Computed values

Calculations on triclinic AuGaSe₂ (P1) with rev-vdW-DF2 yield an energy of formation of -0.23 eV/atom.